Calculated properties

Within HSE06, Ca on Hf's site next to S on O's site in monoclinic HfO2 (P21/c) (remark: the host may rearrange around Ca_Hf–S_O(+6); Ca_Hf–S_O(+6) may not be converged) is found to have a total spin moment for q = +6 of 0 μB.